Computed values

When polar orthorhombic (Pca21) HfO2 with Sr on 6.25% of the cation sites and compensating vacancies on 3.12% of the O sites, with the dopants filling adjacent cation planes in turn, normal to the polar phase's b axis (stress-free, Hf30Sr2O62 cell, uniform polarization reversal with oxygen crossing the cation planes, through Pbcm) is calculated with r2SCAN meta-GGA (remark: the same calculation in r2SCAN+rVV10 missed its lab check; real films switch at far lower fields), the forward intrinsic coercive field (maximum-slope estimate from the switching path) is 21.7 MV/cm and the intrinsic coercive field from the maximum slope of the switching path, backward is 21.6 MV/cm.

When Ca-substituted polar orthorhombic Hf0.5Zr0.5O2 with Ca on 3.12% of cation sites and 1.56% of the O sites vacant to compensate it ((001) film, -3% biaxial strain, Zr16Hf15CaO63 SQS cell, homogeneous polarization switching with polar and spacer layers interchanged) is calculated with r2SCAN meta-GGA (remark: the same calculation in r2SCAN+rVV10 missed its lab check; real films switch at far lower fields), the forward intrinsic coercive field (maximum-slope estimate from the switching path) is 11.0 MV/cm and the intrinsic coercive field from the maximum slope of the switching path, backward is 10.5 MV/cm.

When polar orthorhombic (Pca21) HfO2 with Al on 6.25% of the cation sites, Sc on 6.25% of the cation sites and compensating vacancies on 3.12% of the O sites (stress-free, one quasi-random Hf28Al2Sc2O62 cell, uniform polarization reversal through the tetragonal structure) is calculated with r2SCAN meta-GGA (remark: the same calculation in r2SCAN+rVV10 missed its lab check; the tetragonal structure is distorted; real films switch at far lower fields), the forward intrinsic coercive field (maximum-slope estimate from the switching path) is 13.4 MV/cm and the intrinsic coercive field from the maximum slope of the switching path, backward is 38.4 MV/cm.

When polar orthorhombic (Pca21) ZrO2 with Y on 6.25% of the cation sites and compensating vacancies on 1.56% of the O sites ((001) film at +2% biaxial strain, one quasi-random Zr30Y2O63 cell, uniform polarization reversal with oxygen crossing the cation planes, through Pbcm) is calculated with r2SCAN meta-GGA (remark: the same calculation in r2SCAN+rVV10 missed its lab check; real films switch at far lower fields), the forward intrinsic coercive field (maximum-slope estimate from the switching path) is 15.7 MV/cm and the intrinsic coercive field from the maximum slope of the switching path, backward is 15.1 MV/cm.

We ran r2SCAN meta-GGA on Pca2₁ ZrO2 with Gd on 12.5% and Nb on 12.5% of the cation sites (fully relaxed at zero stress, one Zr24Gd4Nb4O64 special quasirandom structure, uniform switching path that exchanges the polar and spacer layers) (remark: the same calculation in r2SCAN+rVV10 missed its lab check; real films switch at far lower fields) and found that its forward intrinsic coercive field (maximum-slope estimate from the switching path) is 5.0 MV/cm and its intrinsic coercive field from the maximum slope of the switching path, backward is 6.8 MV/cm.

When Pb-substituted polar orthorhombic Hf0.5Zr0.5O2 with Pb on 6.25% of cation sites and 3.12% of the O sites vacant to compensate it (unstressed, one Hf15Zr15Pb2O62 SQS, uniform polarization inversion, SA-type oxygen displacement across the cation planes, Pbcm structure on the path) is calculated with r2SCAN+rVV10 (remark: this method missed its lab check; real films switch at far lower fields), the forward intrinsic coercive field (maximum-slope estimate from the switching path) is 14.9 MV/cm and the intrinsic coercive field from the maximum slope of the switching path, backward is 14.8 MV/cm.

We ran r2SCAN meta-GGA on polar orthorhombic ZrO2 whose cation sites are 12.5% La and 6.25% Ge, with 3.12% of the O sites vacant to compensate (unstressed, one Zr26La4Ge2O62 SQS, uniform polarization inversion, SA-type oxygen displacement across the cation planes, Pbcm structure on the path) (remark: the same calculation in r2SCAN+rVV10 missed its lab check; the polar phase is strongly distorted; a more distorted form of the stress-free polar phase is lower; includes an atom's hop to another site; real films switch at far lower fields) and found that its forward intrinsic coercive field (maximum-slope estimate from the switching path) is 19.9 MV/cm and its intrinsic coercive field from the maximum slope of the switching path, backward is 29.0 MV/cm.

We ran r2SCAN meta-GGA on polar orthorhombic (Pca21) ZrO2 with Ga on 6.25% of the cation sites and F on 3.12% of the anion sites (stress-free, one quasi-random Zr30Ga2O62F2 cell, uniform polarization reversal with oxygen crossing the cation planes, through Pbcm) (remark: the same calculation in r2SCAN+rVV10 missed its lab check; real films switch at far lower fields) and found that its forward intrinsic coercive field (maximum-slope estimate from the switching path) is 12.1 MV/cm and its intrinsic coercive field from the maximum slope of the switching path, backward is 12.1 MV/cm.

We ran r2SCAN meta-GGA on wurtzite AlN with In on 50% of the cation sites (stress-free, one quasi-random Al24In24N48 cell, uniform polarization reversal through the layered hexagonal structure) (remark: the same calculation in r2SCAN+rVV10 missed its lab check; real films switch at far lower fields) and found that its forward intrinsic coercive field (maximum-slope estimate from the switching path) is 34.7 MV/cm and its intrinsic coercive field from the maximum slope of the switching path, backward is 34.9 MV/cm.

When wurtzite AlN with Lu on 41.7% of the cation sites (stress-free, one quasi-random Al28Lu20N48 cell, uniform polarization reversal through the layered hexagonal structure) is calculated with r2SCAN+rVV10 (remark: this method missed its lab check; real films switch at far lower fields), the forward intrinsic coercive field (maximum-slope estimate from the switching path) is 14.5 MV/cm and the intrinsic coercive field from the maximum slope of the switching path, backward is 16.6 MV/cm.

When wurtzite-structure GaN with 8.33% of its cation sites occupied by B (Ga44B4N48 SQS (one configuration), (0001) film strained biaxially by -1%, homogeneous +P to -P or reverse switching through the layered hexagonal structure) is calculated with DFT-LDA (remark: the same calculation in r2SCAN+rVV10 missed its lab check; real films switch at far lower fields), the forward intrinsic coercive field (maximum-slope estimate from the switching path) is 43.5 MV/cm and the intrinsic coercive field from the maximum slope of the switching path, backward is 44.4 MV/cm.

We ran r2SCAN+rVV10 on Pca2₁ Hf0.5Zr0.5O2 with In on 12.5% and Nb on 12.5% of the cation sites (zero stress, single Hf12Zr12In4Nb4O64 SQS, homogeneous polarization switching via the tetragonal phase) (remark: this method missed its lab check; real films switch at far lower fields) and found that its forward intrinsic coercive field (maximum-slope estimate from the switching path) is 9.5 MV/cm and its intrinsic coercive field from the maximum slope of the switching path, backward is 12.9 MV/cm.

We ran DFT-LDA on Ni-substituted polar orthorhombic Hf0.5Zr0.5O2 with Ni on 6.25% of cation sites and 3.12% of the O sites vacant to compensate it (fully relaxed at zero stress, one Hf15Zr15Ni2O62 special quasirandom structure, uniform switching path that exchanges the polar and spacer layers) (remark: the same calculation in r2SCAN+rVV10 missed its lab check; real films switch at far lower fields) and found that its forward intrinsic coercive field (maximum-slope estimate from the switching path) is 9.4 MV/cm and its intrinsic coercive field from the maximum slope of the switching path, backward is 5.3 MV/cm.

When polar orthorhombic (Pca21) Hf0.5Zr0.5O2 with Gd on 6.25% of the cation sites and compensating vacancies on 1.56% of the O sites ((111) film at -3% biaxial strain, one quasi-random Hf15Zr15Gd2O63 cell, uniform polarization reversal with oxygen crossing the cation planes, through Pbcm) is calculated with r2SCAN+rVV10 (remark: this method missed its lab check; real films switch at far lower fields), the forward intrinsic coercive field (maximum-slope estimate from the switching path) is 13.4 MV/cm and the intrinsic coercive field from the maximum slope of the switching path, backward is 13.1 MV/cm.

When wurtzite-structure AlN with 16.7% of its cation sites occupied by In (Al40In8N48 SQS (one configuration), (0001) film strained biaxially by +1%, homogeneous +P to -P or reverse switching through the layered hexagonal structure) is calculated with DFT-LDA (remark: the same calculation in r2SCAN+rVV10 missed its lab check; real films switch at far lower fields), the forward intrinsic coercive field (maximum-slope estimate from the switching path) is 34.4 MV/cm and the intrinsic coercive field from the maximum slope of the switching path, backward is 34.3 MV/cm.

We ran r2SCAN+rVV10 on polar orthorhombic (Pca21) Hf0.5Zr0.5O2 with uncompensated vacancies on 1.56% of the O sites ((001) film at -2% biaxial strain, one quasi-random Hf16Zr16O63 cell, uniform polarization reversal with oxygen crossing the cation planes, through Pbcm) (remark: this method missed its lab check; real films switch at far lower fields) and found that its forward intrinsic coercive field (maximum-slope estimate from the switching path) is 18.3 MV/cm and its intrinsic coercive field from the maximum slope of the switching path, backward is 18.2 MV/cm.

When Pca2₁ Hf0.5Zr0.5O2 with 6.25% Ge on the cation sites ((001)-oriented film at -1% epitaxial strain, biaxial, one Hf15Zr15Ge2O64 special quasirandom structure, uniform switching through the t-phase) is calculated with DFT (PBEsol) (remark: the same calculation in r2SCAN+rVV10 missed its lab check; real films switch at far lower fields), the forward intrinsic coercive field (maximum-slope estimate from the switching path) is 8.8 MV/cm and the intrinsic coercive field from the maximum slope of the switching path, backward is 10.2 MV/cm.

We ran DFT (PBEsol) on polar orthorhombic (Pca21) Hf0.5Zr0.5O2 with Ge on 18.8% of the cation sites (stress-free, one quasi-random Hf13Zr13Ge6O64 cell, uniform polarization reversal with oxygen crossing the cation planes, through Pbcm) (remark: the same calculation in r2SCAN+rVV10 missed its lab check; the polar phase is strongly distorted; real films switch at far lower fields) and found that its forward intrinsic coercive field (maximum-slope estimate from the switching path) is 21.9 MV/cm and its intrinsic coercive field from the maximum slope of the switching path, backward is 18.2 MV/cm.

We ran DFT (PBEsol) on Pca2₁ ZrO2 with 6.25% Ti on the cation sites ((001) film, +3% biaxial strain, Zr30Ti2O64 SQS cell, homogeneous polarization switching with polar and spacer layers interchanged) (remark: the same calculation in r2SCAN+rVV10 missed its lab check; real films switch at far lower fields) and found that its forward intrinsic coercive field (maximum-slope estimate from the switching path) is 38.4 MV/cm and its intrinsic coercive field from the maximum slope of the switching path, backward is 26.8 MV/cm.

We ran DFT (PBEsol) on ZrO2 in the polar orthorhombic Pca2_1 phase ((001) film, ε_biax = -1%, homogeneous ferroelectric switching, oxygen-crossing path, Pbcm intermediate structure) (remark: the same calculation in r2SCAN+rVV10 missed its lab check; real films switch at far lower fields) and found that its forward intrinsic coercive field (maximum-slope estimate from the switching path) is 14.9 MV/cm and its intrinsic coercive field from the maximum slope of the switching path, backward is 14.8 MV/cm.

We ran DFT (PBEsol) on wurtzite-structure AlN with 25% of its cation sites occupied by Sc (Al36Sc12N48 SQS (one configuration), (0001) film strained biaxially by +2%, homogeneous +P to -P or reverse switching through the layered hexagonal structure) (remark: the same calculation in r2SCAN+rVV10 missed its lab check; real films switch at far lower fields) and found that its forward intrinsic coercive field (maximum-slope estimate from the switching path) is 14.4 MV/cm and its intrinsic coercive field from the maximum slope of the switching path, backward is 14.0 MV/cm.

When Pca2₁ ZrO2 with Y on 3.12% and Nb on 3.12% of the cation sites (unstressed, one Zr30YNbO64 SQS, uniform polarization inversion, SA-type oxygen displacement across the cation planes, Pbcm structure on the path) is calculated with DFT-LDA (remark: the same calculation in r2SCAN+rVV10 missed its lab check; real films switch at far lower fields), the forward intrinsic coercive field (maximum-slope estimate from the switching path) is 14.5 MV/cm and the intrinsic coercive field from the maximum slope of the switching path, backward is 14.7 MV/cm.

We ran DFT (PBEsol) on Mg-substituted polar orthorhombic Hf0.5Zr0.5O2 with Mg on 6.25% of cation sites and 3.12% of the O sites vacant to compensate it (zero stress, single Hf15Zr15Mg2O62 SQS, homogeneous polarization switching via the tetragonal phase) (remark: the same calculation in r2SCAN+rVV10 missed its lab check; the tetragonal structure is distorted; real films switch at far lower fields) and found that its forward intrinsic coercive field (maximum-slope estimate from the switching path) is 10.1 MV/cm and its intrinsic coercive field from the maximum slope of the switching path, backward is 8.6 MV/cm.

We ran r2SCAN meta-GGA on wurtzite-structure Al0.75Sc0.25N with 2.08% of its cation sites occupied by Gd (zero stress, one Al35Sc12GdN48 SQS supercell, coherent switching path through the planar layered-hexagonal structure) (remark: the same calculation in r2SCAN+rVV10 missed its lab check; real films switch at far lower fields) and found that its forward intrinsic coercive field (maximum-slope estimate from the switching path) is 19.1 MV/cm and its intrinsic coercive field from the maximum slope of the switching path, backward is 18.2 MV/cm.